Computed values

Within r2SCAN meta-GGA, B2CeOs3 (P6/mmm) is found to have a shear elastic modulus of 132.8 GPa and an elastic modulus of 343 GPa.

Co2O2(SO4)·3H2O (P-1) was studied in r2SCAN+rVV10, where its mean atomic volume equals 8.8 A^3/atom.

CrLi2O3 (P6122) was studied in r2SCAN+U, where its enthalpy of formation equals -2.25 eV per atom.

Co3GeSi2 (Pmc21) was studied in r2SCAN meta-GGA, where its largest local moment equals 0.89 μ_B, its magnetization equals 0.00 T and its energy advantage of parallel spin alignment over the best alternative arrangement equals -38 meV per magnetic atom.

Within r2SCAN+U, Cl4CsMn (R-3) is found to have a largest local moment of 3.77 μ_B and a magnetization of 0.26 T.

Within DFT (PBE), EuGa2 (Fd-3m) is found to have a magnetic moment per atom of 0.00 μB/atom.

BrF2Tl (C2/m) was studied in optB86b-vdW, where its ρ_calc equals 6.17 g/cm³ and its energy relative to the most stable decomposition products equals 52 meV atom⁻¹.

Within DFT (PBE), AgO (I41/amd) is found to have a ρ_calc of 7.72 g/cm³, an energy relative to the most stable decomposition products of 134 meV atom⁻¹ and an E_coh per atom of 2.79 eV per atom. As measured, AgO (P21/c) has a density of 7.4 g/cm³ (pycnometer).

Ra2SrP2 (P-3m1) was studied in HSEsol, where its computed smallest direct band-gap energy E_g,dir equals 1.09 eV, its ρ_calc equals 5.68 g/cm³ and its energy relative to the most stable decomposition products equals 73 meV atom⁻¹.

F3RbSn (P31c) was studied in DFT (PBEsol), where its ρ_calc equals 3.53 g/cm³.

LaCo2Ge2 (I4/mmm) was studied in r2SCAN meta-GGA, where its largest local moment equals 1.15 μ_B, its magnetization equals 0.00 T, its magnitude of the spin polarization at the Fermi level equals 0.0 % and its energy advantage of parallel spin alignment over the best alternative arrangement equals -25 meV per magnetic atom.

Within r2SCAN+rVV10, Cl6Cs2CuGa (Fm-3m) is found to have a ρ_calc of 4.16 g/cm³, an energy relative to the most stable decomposition products of 58 meV atom⁻¹ and an E_coh per atom of 3.31 eV per atom.